Computed values

r2SCAN meta-GGA gives ordered BaPd$_{3}$Ga$_{0.5}$Al$_{0.5}$ (R-3m) a real part of the relative permittivity at 633 nm of -1.7 and an imaginary part of the dielectric function at 633 nm of 14.

r2SCAN meta-GGA gives HoNi4P2 (P42/mnm) (remark: metallic, and in good metals electrons carry most of the heat) a Pugh's ratio B/G of 2.18, a longitudinal wave velocity of 5.87 km/s, a v$_{t}$ of 3.13 km/s, a mean sound speed of 3.50 km/s, a Debye temperature of 448 K and a glass limit of κ$_{lat}$ of 1.2 W/m·K.

HSE06 hybrid DFT gives C$_{26}$H$_{22}$CuN$_{4}$O$_{10}$ (P-1) a calculated minimum vertical gap between the valence and conduction bands of 3.27 eV.

r²SCAN+rVV10 predicts that Cu2HgGeTe2Se2 (Fmm2) has a ⟨V$_{Bader}$⟩(Cu) of 16.0 Å3, a ⟨V$_{Bader}$⟩(Hg) of 27.4 Å3, a ⟨V$_{Bader}$⟩(Ge) of 18.9 Å3, a ⟨V$_{Bader}$⟩(Te) of 34.3 Å3 and a ⟨V$_{Bader}$⟩(Se) of 28.5 Å3.

r²SCAN+U gives VP$_{2}$O$_{7}$ (P2$_{1}$) a K$_{0}$ of 71 GPa.

r²SCAN shifted to the HSE06 gap predicts that orthorhombic Sm₂PdO₄ (#64) has a RI at 589 nm (along a) of 2.10, a refractive index along the b axis at 589 nm of 2.91 and a c-axis refractive index at 589 nm of 2.91.

r2SCAN meta-GGA gives CeBiOSe2 (P4/nmm) a Ce 5d partial density of states at the Fermi level per eV per Ce atom of 0.035, a Ce 4f partial density of states at the Fermi level per eV per Ce atom of 2.90, a Bi 6s partial density of states at the Fermi level per eV per Bi atom of 0.005, a Bi 6p partial density of states at the Fermi level per eV per Bi atom of 0.40, an O 2p partial density of states at the Fermi level per eV per O atom of 0.033 and a Se 4p partial density of states at the Fermi level per eV per Se atom of 0.039.

r2SCAN meta-GGA predicts that BaTi4S8 (R-3m) has an E$_{f}$ of -1.7 eV atom⁻¹.

r2SCAN meta-GGA predicts that monobasic calcium phosphate (P-1) has a splitting of the top two valence bands of 0.21 eV.

r²SCAN+rVV10 gives SnCs$_{2}$As (Pbcm) a cell volume per atom of 38 Å³/atom.

r2SCAN meta-GGA gives Cu$_{3}$NiSr$_{2}$Si$_{2}$ (P3m1) a hyperbolic bandwidth of 0.42 eV and an avg. Im ε$_{inter}$ for λ from 800 to 2500 nm of 20.

r2SCAN meta-GGA predicts that ordered Ba$_{0.5}$Sr$_{0.5}$Pt (Amm2) has a reflectance dip wavelength of 610 nm and a reflectivity at the dip of 41 %.

r²SCAN+rVV10 gives CsYSn2Cl8 (P-1) an average net Bader charge per Cs atom of 0.88 e, an average net Bader charge per Y atom of 2.19 e, an average net Bader charge per Sn atom of 1.33 e and an average net Bader charge per Cl atom of -0.71 e.

r²SCAN+rVV10 shifted to the HSE06 gap predicts that NH$_{4}$CdPO$_{4}$·H$_{2}$O (Pnma) has a n(0) of 1.61, a high-frequency dielectric constant of 2.60, a RI at 589 nm of 1.63, a long-wavelength birefringence of 0.016, a birefringence Δn at 589 nm of 0.016 and a ν$_{d}$ of 68.

r²SCAN+rVV10 gives AlAg$_{2}$Te$_{3}$ (Cc) a K$_{0}$ of 49 GPa.

r2SCAN meta-GGA gives Ag$_{3}$Y$_{4}$ (I4/mmm) a cell volume per atom of 26 Å³/atom.